crystal & case & theory & shortest S-Cu bond length between adsorbate and surface [Å] & largest S-H bond length change upon adsorption [Å] \\
\hline
Cu(100) with adsorbed H$_{2}$S and no other surface species or termination layer & non-dissociative adsorption, θ = 0.99 nm⁻² & r2SCAN+rVV10 & 2.34 & 0.009 \\